[r²SCAN+rVV10] orthorhombic In4Te3(010) slab (Pnnm): surface formation energy = 0.37 J m-2
[RPBE] hexagonal Re2N(0001) slab (P63/mmc): adsorption energy of atomic oxygen at the GGA-RPBE level = -0.05 eV
[r2SCAN] La9Co2In3 (P-3m1): modulus of rigidity = 21 GPa, Young's modulus E = 54 GPa
[r2SCAN] monoclinic ScMoO2 (P2/c): density ρ = 5.40 g/cm³, energy relative to competing phases = 428 meV/atom, cohesive energy per atom = 6.21 eV/atom, density of states at the Fermi energy = 0.26 per eV per atom
[r2SCAN] orthorhombic Y2Si(011) slab (Cmcm): surface formation energy = 1.07 J m-2
[HSE06+D3] stannite Ag2CdGeSe4: cell volume per atom = 25.4 Å^3/atom
[r2SCAN] tetragonal CoGa4Al(100) slab (I4/mcm), non-spin-polarized: WF = 4.32 eV
[r2SCAN] RhSn11O24 (Pmmm): density ρ = 6.91 g/cm³, energy relative to competing phases = 20 meV/atom, cohesive energy per atom = 4.81 eV/atom